Formula	Case	Method	Average C–Hf bond length over 4 bonds to the defect C [Å]
monoclinic HfO₂	O-site C (CO), charge -2, at a 4-fold site of O, C1 symmetry	PBEsol at r2SCAN's lattice	2.117